Computed values

We ran r²SCAN+rVV10, against HSE06's band edges on an interstitial H atom in Be4PoSe3 (P3m1) and found that its formation energy of interstitial H⁺ at the valence-band top is 2.24 eV.

When an interstitial He atom in Zr4ScN4 (I4/m) is calculated with DFT (r2SCAN), the change of the cell's net moment with one He atom added is 0.00 μB.